Calculated properties

With GGA-PBEsol, we obtain for rhombohedral ordered In0.6Al0.4P0.4As0.6 (R3m) (+0.5% (0001) biaxial strain) a calculated smallest direct gap of 0.417 eV.